Simulation summary

| Compound | Case | Theory | Shortest bond from adsorbate C to surface Ru [Å] | Longest C-H bond length within the adsorbate [Å] |
|---|---|---|---|---|
| CH$_{3}$ adsorbed on Ru(10-15) precovered with 2.4 Me-amd per nm² | 1.69 nm² cell, Me-amd: N,N'-dimethylacetamidinate | rev-vdW-DF2 | 2.25 | 1.13 |